Computed values

| Compound | Case | Theory | Remark | Mg(attacked)–O(leaving) distance [Å] | Mg(attacked)–F(molecule) distance [Å] | r(F_mol···H_transferred) [Å] | d(O_leaving–H_transferred) [Å] |
|---|---|---|---|---|---|---|---|
| a-MgAl₂O₄ | reaction Mg-O + HF → Mg-F + H-O of one molecule with one Mg-O bond, typical site, 2.32 Å Mg–O bond between the attacked Mg (bonded to 6 O) and the leaving O (bonded to 2 Al and 2 Mg, at 84°, 91° and 134° to the bond), product side | r2SCAN+rVV10 | a learned potential made the glass; other bonds change too; the molecule falls apart with no barrier | 3.06 | 2.18 | 3.19 | 1.00 |